Simulation summary

Within r2SCAN+rVV10, amorphous Si58Al30Zr12 oxide (remark: a learned potential made the glass) is found to have a harmonic specific heat at 500 K of 0.882 kJ/(kg K) and a harmonic specific heat at 600 K of 0.935 kJ/(kg K).